N(CH₃)₃_ads on molybdenum (110) was studied in detailed balance with unit sticking on optB88-vdW//rev-vdW-DF2 (remark: the same calculation in rev-vdW-DF2 missed its lab check on binding energies), where its log10(k_des/s⁻¹) at 200 °C equals 4.2, its log10(k_des/s⁻¹) at 300 °C equals 6.3 and its log10(k_des/s⁻¹) at 400 °C equals 7.8.
a free-standing (001) slab of polar orthorhombic (Pca21) Hf₀.₅Zr₀.₅O₂ with 6 cation layers (polar axis c, Hf and Zr in alternate planes, 1×2 cell, with 2 × (OH⁻ added on the positive face and H⁺ added on the negative face), doped with 1 Sr for Hf and 1 O vacancy per 53 Å² cell, dopants in the outermost cation layer at the polarization's positive face) was studied in r²SCAN on r²SCAN+rVV10 geometries (remark: not checked against measurements; includes a lasting rearrangement of the host), where its E_sol (from rock-salt SrO, releasing m-HfO₂) equals -1.293 eV per Sr.
Within r2SCAN, Al2O3 [R-3c] (corundum-type structure, in tension along [10-1-1], other stresses relaxed) is found to have a ΔV/V_0 at 11.2% tensile strain of 5.7 % and a ΔV/V_0 at 12.5% tensile strain of 6.4 %.
A Ga atom (neighbours O at 1.87, 1.93, 1.98, 1.99 and 2.07 Å; nearest metal Ga at 2.90 Å) in InGaZnO₄ quenched into the amorphous state at 3 K ps⁻¹ (quenched sample no. 4, free of defects) was studied in LAK ΔSCF on r²SCAN geometries (remark: not checked against measurements; a learned potential made the glass), where its ΔE_B(Ga 2p) with respect to the pristine-film Ga average equals 0.41 eV.
the gas-phase dissociative ionization e⁻ + Sn(iPr)(NMe2)3 → Sn(NMe2)3 + iPr⁺ + 2 e⁻ was studied in B2GP-PLYP-D3(BJ)//ωB97X-D3(BJ) (remark: not checked against measurements), where its thermodynamic energy threshold E_thr at 0 K equals 9.66 eV.
the Al (557) surface [Fm-3m] (non-reconstructed, misoriented from the (111) plane) was studied in PBEsol (remark: not checked against measurements), where its surface formation energy equals 1.1 J m-2. In the lab, Al (fcc, Fm-3m) shows a mean surface energy of 1.169 J/m² (polycrystal, ultrasonic measurement).
the step in which adsorbed CCHCHCHC and adsorbed O react to give adsorbed CCHCCHC and adsorbed OH on Co(0001) was studied in RPBE//rev-vdW-DF2, where its barrier height from the separately adsorbed reactants equals 2.23 eV.
a free-standing (100) slab of polar orthorhombic (Pca21) HfO₂ with 6 cation layers (polar axis along c, 1 O replaced by NH on each surface per 25 Å² cell) was studied in r²SCAN+rVV10 (remark: the same calculation in HSE06 missed its lab check; sensitive to the arrangement of H; the k-mesh can miss a band edge), where its IP (bulk VBM, average of both sides) equals 6.93 eV.